DFT results

Task: estimate the r2SCAN with HSE06 band edges result for Pm on the Ca site (Pm_{Ca}) in Ba3Ca2Si2N6 (C2/c) (in the growth that favours it most) (remark: further charges may be stable).
Answer: formation energy with Fermi level in mid gap 0.04 eV

Q: What does r2SCAN with HSE06 band edges give for Ho on the Rh site (Ho_{Rh}) in dirhodium trioxide(II) (in the growth that favours it most)?
A: The formation energy with Fermi level in mid gap is 1.30 eV.